{"formula": "HfSi on Si(100), with interfacial Sn", "xc": "r2SCAN with HSE06 band edges", "remark": "this method failed its lab check", "Schottky barrier Φn [eV]": 0.33, "Schottky barrier Φp [eV]": 0.79}
{"formula": "Al0.7Ge0.3O1.65/GaN interface", "xc": "r2SCAN with hybrid band edges", "remark": "a learned potential made the glass; this method failed a lab check: barrier for electrons", "electron barrier height [eV]": 1.857}
{"formula": "P63/mmc Nb4AlC3(0001) on R-3m RbDyO2(0001)", "xc": "r2SCAN+rVV10 with HSE06 band edges", "remark": "this method failed a lab check: a barrier's change between two metals on one substrate; 4f levels left out", "Schottky barrier Φn [eV]": 4.31, "Schottky barrier Φp [eV]": 0.72}
{"formula": "TaC on GaAs(100)", "xc": "r2SCAN with HSE06 band edges", "remark": "this method failed a lab check: a barrier's change between two contacts on one III–V crystal; this method failed a lab check: a barrier's change between two nitrides or other such compounds on Si or Ge", "Schottky barrier Φn [eV]": 0.45, "Schottky barrier Φp [eV]": 0.78}